Computed values

Crystal & Case & Method & Remark & Result \\
\hline
monolayer of WS2 & one impact of a neutral 15 eV Ar atom, incident along the normal, aimed at a point 0.1 Å from the highest W atom, on a line that passes 1.77 Å from S at the top and 1.80 Å from S at the top, slab at 0 K, depths below the host's highest atom, negative above it & r²SCAN molecular dynamics & one trajectory, not a mean & distance from the projectile to the nearest atom at 1.3 fs 3.73 Å; distance from the projectile to the nearest atom at 8.9 fs 3.18 Å; distance from the projectile to the nearest atom at 16.7 fs 2.67 Å; distance from the projectile to the nearest atom at 25.2 fs 2.28 Å; distance from the projectile to the nearest atom at 31.6 fs 2.16 Å; distance from the projectile to the nearest atom at 50.4 fs 2.33 Å \\
amorphous In-Ga-Zn oxide (In:Ga:Zn = 2:1:3) & Ga atom (bonded to 4 O; 3.51 Å from the defect) at an O vacancy (charge +2; the missing O was bonded to 2 In and 2 Zn; nearest metals In at 2.3 Å, In at 2.6 Å, Zn at 2.7 Å, Zn at 3.0 Å and Zn at 3.1 Å) & LAK on r²SCAN geometries & such values missed their lab check; a learned potential made the glass & ⁷¹Ga quadrupole coupling constant (C_Q) -7.0 MHz \\
one Cl atom replacing one O atom in amorphous In-Ga-Zn oxide (In:Ga:Zn atomic ratio 2:1:2) & charge +1, as a chloride ion, with Cl bonded to Ga at 2.36 Å, In at 2.65 Å & r²SCAN & a learned potential made the glass & highest harmonic frequency from a partial Hessian of the defect atoms only 275 cm^-1; Bader charge q$_{Bader}$ of that Cl -0.67 e \\
amorphous phase of In-Ga-Zn-O with 2:3:1 cation stoichiometry & Ga atom (neighbours O at 1.82, 1.86 and 1.87 Å; nearest metal Zn at 2.97 Å; 1.9 Å from the defect) with the most spin in its sphere at an O vacancy holding one H (charge 0; as H on metal; the missing O was bonded to 1 In, 2 Ga and 1 Zn; nearest metals Ga at 1.9 Å, Zn at 2.1 Å, Ga at 2.5 Å, In at 2.7 Å and Ga at 3.3 Å) & HSE06 on r²SCAN geometries & not checked against measurements; a learned potential made the glass; it may ionize in a larger cell; this method's Ga and In couplings were 30 to 70% too small in two measured radicals; the isotropic part lacks core polarization; this form is never the stable one in HSE06 & isotropic hyperfine coupling a$_{iso}$ of gallium-69 1600 MHz; ⁶⁹Ga hyperfine tensor principal component with the smallest absolute value 1548 MHz; intermediate-magnitude principal value of the ⁶⁹Ga hyperfine tensor 1552 MHz; ⁶⁹Ga hyperfine coupling A$_{zz}$ (largest-magnitude principal value) 1698 MHz \\